Task: estimate the r2SCAN+rVV10 with HSE06 band edges result for ThO2(111) on top of BaZnO2(10-10).
Answer: band offset VBM(film) − VBM(substrate) -0.906 eV and band offset CBM(film) − CBM(substrate) 1.14 eV

Q: What does r2SCAN+rVV10 with HSE06 band edges give for NaBr(100) on top of Ba5Nb4O15(0001)?
A: The band offset VBM(film) − VBM(substrate) is 0.368 eV and the band offset CBM(film) − CBM(substrate) is 1.60 eV.

Task: estimate the r2SCAN+rVV10 with HSE06 band edges result for F-43m ZnSe(110) on F-43m GaN(110).
Answer: band offset VBM(film) − VBM(substrate) 1.28 eV and band offset CBM(film) − CBM(substrate) 0.620 eV

Q: What does r2SCAN+rVV10 with HSE06 band edges give for R-3 Y6WO12(10-11) on P63/mmc BN(0001)?
A: The band offset VBM(film) − VBM(substrate) is -0.237 eV and the band offset CBM(film) − CBM(substrate) is -1.34 eV.

Task: estimate the r2SCAN+rVV10 with HSE06 band edges result for CaCrO4(101) on top of GaAs(110).
Answer: band offset VBM(film) − VBM(substrate) -3.37 eV and band offset CBM(film) − CBM(substrate) -1.12 eV

Task: estimate the r2SCAN+rVV10 with HSE06 band edges result for GaP(100) on top of Cu2ZnSnS4(100).
Answer: band offset VBM(film) − VBM(substrate) -0.203 eV and band offset CBM(film) − CBM(substrate) 0.680 eV

Task: estimate the r2SCAN+rVV10 with HSE06 band edges result for Fm-3m Xe(110) on F-43m HfPdSn(110).
Answer: band offset VBM(film) − VBM(substrate) -4.67 eV and band offset CBM(film) − CBM(substrate) 1.72 eV

Task: estimate the r2SCAN+rVV10 with HSE06 band edges result for Cs2HgO2(110) on top of AlNbO4(20-1).
Answer: band offset VBM(film) − VBM(substrate) 1.06 eV and band offset CBM(film) − CBM(substrate) -0.648 eV

Q: What does r2SCAN+rVV10 with HSE06 band edges give for BiOBr(001) on top of Sm2O2Se(01-11) (remark: 4f levels left out)?
A: The band offset VBM(film) − VBM(substrate) is -2.79 eV and the band offset CBM(film) − CBM(substrate) is -2.97 eV.

Q: What does r2SCAN+rVV10 with HSE06 band edges give for LiF(100) on top of Ca2GeO4(100)?
A: The band offset VBM(film) − VBM(substrate) is -2.90 eV and the band offset CBM(film) − CBM(substrate) is 3.49 eV.

Q: What does r2SCAN+rVV10 with HSE06 band edges give for R-3m Sr2NI(10-14) on Pnma BaSi2O5(100)?
A: The band offset VBM(film) − VBM(substrate) is 3.67 eV and the band offset CBM(film) − CBM(substrate) is -0.216 eV.

Task: estimate the r2SCAN+rVV10 with HSE06 band edges result for BaO(100) on top of RbO(011), fit 2.
Answer: band offset VBM(film) − VBM(substrate) -0.899 eV and band offset CBM(film) − CBM(substrate) -1.17 eV

Q: What does r2SCAN+rVV10 with HSE06 band edges give for Sr2Ta2O7(010) on top of SrTiO3(100), fit 2?
A: The band offset VBM(film) − VBM(substrate) is -0.869 eV and the band offset CBM(film) − CBM(substrate) is 0.153 eV.

Q: What does r2SCAN+rVV10 with HSE06 band edges give for V2O5(001) on top of ScVO4(100)?
A: The band offset VBM(film) − VBM(substrate) is -1.69 eV and the band offset CBM(film) − CBM(substrate) is -3.00 eV.

Task: estimate the r2SCAN+rVV10 with HSE06 band edges result for Fm-3m LiCl(100) on Ia-3 In2O3(100).
Answer: band offset VBM(film) − VBM(substrate) 0.0366 eV and band offset CBM(film) − CBM(substrate) 5.33 eV

Task: estimate the r2SCAN+rVV10 with HSE06 band edges result for c-BN(110) on top of BaTe(100).
Answer: band offset VBM(film) − VBM(substrate) -2.73 eV and band offset CBM(film) − CBM(substrate) 1.01 eV